DFT results

CuAu-ordered Ga<sub>0.5</sub>Al<sub>0.5</sub>As, Mn<sub>Ga</sub> defect, alloy with an ordered atomic arrangement by r2SCAN with HSE06 band edges (remark: less sure for a partly filled d or f shell; this method missed its lab check) -> acceptor level (0/-) above E<sub>v</sub> 0.28 eV, acceptor level (0/-) below E<sub>c</sub> 1.57 eV